Q: What does PBEsol ΔSCF on r2SCAN geometries give for Sn on In's site in InGaZnO4 (P2/m) (Ga and Zn ordered in rows, charge +1, on the In site with 6 O at 2.17 to 2.23 Å, atom: O with 1 Zn at 2.02 Å, 1 Sn at 2.08 Å and 2 In at 2.20 to 2.21 Å, 2.1 Å from the defect) (remark: such values missed their lab check)?
A: The ΔE_B(O 1s) relative to the same site in the perfect lattice is 0.65 eV and the O 1s core-level shift with respect to the site-averaged pristine bulk value is 0.41 eV.